Simulation summary

Ag2 C2 Ca1 O6 (space group P-1)
functional: BSE on r2SCAN
C K-edge linear dichroism: 25.20 Mb
E_CBM − E_peak for the first C K-edge XANES peak (BSE): 2.7 eV

CdCN2 (space group R-3m)
functional: BSE on r2SCAN
C K-edge linear dichroism: 18.30 Mb
E_CBM − E_peak for the first C K-edge XANES peak (BSE): 2.1 eV